Simulation summary

| compound | symmetry | method | result |
|---|---|---|---|
| ThAg2P2 | P-3m1 | r2SCAN with spin–orbit coupling | spin splitting of the valence band 0.00 meV; valence-band spin-splitting constant 0.00 eV Å; spin-splitting energy ΔE (CB) 0.00 meV; conduction band spin splitting parameter α_c 0.00 eV Å |
| CaYAuTe3 | Pnma | r2SCAN with spin–orbit coupling | spin splitting of the valence band 0.00 meV; valence-band spin-splitting constant 0.00 eV Å; spin-splitting energy ΔE (CB) 0.00 meV; conduction band spin splitting parameter α_c 0.00 eV Å |
| La₄As₂S₉ | Pbcn | r2SCAN with spin–orbit coupling | spin splitting of the valence band 0.00 meV; valence-band spin-splitting constant 0.00 eV Å; spin-splitting energy ΔE (CB) 0.00 meV; conduction band spin splitting parameter α_c 0.00 eV Å |
| Nb₄Co₅As₅ | I4̄ | r2SCAN with spin–orbit coupling | spin splitting of the valence band 0.00 meV; spin-splitting energy ΔE (CB) 0.00 meV |
| AuIrSe₄ | P2/m | r2SCAN with spin–orbit coupling | spin splitting of the valence band 0.00 meV; valence-band spin-splitting constant 0.00 eV Å; spin-splitting energy ΔE (CB) 0.00 meV; conduction band spin splitting parameter α_c 0.00 eV Å |
| CaAg₂GeS₄ | I4̄2m | r2SCAN with spin–orbit coupling | spin splitting of the valence band 0.00 meV; spin-splitting energy ΔE (CB) 0.00 meV |
| YInTe₂ | Amm2 | r2SCAN with spin–orbit coupling | spin splitting of the valence band 170 meV; spin-splitting energy ΔE (CB) 3 meV; conduction band spin splitting parameter α_c 1.1 eV Å |
| Al₂HfO₅ | Cmcm | r2SCAN with spin–orbit coupling | spin splitting of the valence band 0.00 meV; valence-band spin-splitting constant 0.00 eV Å; spin-splitting energy ΔE (CB) 0.00 meV; conduction band spin splitting parameter α_c 0.00 eV Å |
| C₄H₁₀N₄Si | P2₁ | r2SCAN with spin–orbit coupling | spin splitting of the valence band 1 meV; spin-splitting energy ΔE (CB) 0.00 meV |
| Sr₂CuF₇ | C2/c | r2SCAN with spin–orbit coupling | spin splitting of the valence band 0.00 meV; valence-band spin-splitting constant 0.00 eV Å; spin-splitting energy ΔE (CB) 0.00 meV; conduction band spin splitting parameter α_c 0.00 eV Å |
| KLiCuBr₃ | C2/m | r2SCAN with spin–orbit coupling | spin splitting of the valence band 0.00 meV; valence-band spin-splitting constant 0.00 eV Å; spin-splitting energy ΔE (CB) 0.00 meV; conduction band spin splitting parameter α_c 0.00 eV Å |
| K₂Ag₂BaCl₆ | C2/m | r2SCAN with spin–orbit coupling | spin splitting of the valence band 0.00 meV; valence-band spin-splitting constant 0.00 eV Å; spin-splitting energy ΔE (CB) 0.00 meV; conduction band spin splitting parameter α_c 0.00 eV Å |
| C₄H₇N₃O₃ | P2₁/c | r2SCAN with spin–orbit coupling | spin splitting of the valence band 0.00 meV; valence-band spin-splitting constant 0.00 eV Å; spin-splitting energy ΔE (CB) 0.00 meV; conduction band spin splitting parameter α_c 0.00 eV Å |
| KMgSbTe₃ | P2₁/m | r2SCAN with spin–orbit coupling | spin splitting of the valence band 0.00 meV; valence-band spin-splitting constant 0.00 eV Å; spin-splitting energy ΔE (CB) 0.00 meV; conduction band spin splitting parameter α_c 0.00 eV Å |
| AlTiNbO6 | P42nm | r2SCAN with spin–orbit coupling | spin splitting of the valence band 0.00 meV; spin-splitting energy ΔE (CB) 0.00 meV |
| V₂OF₈ | P2/c | r2SCAN with spin–orbit coupling | spin splitting of the valence band 0.00 meV; valence-band spin-splitting constant 0.00 eV Å; spin-splitting energy ΔE (CB) 0.00 meV; conduction band spin splitting parameter α_c 0.00 eV Å |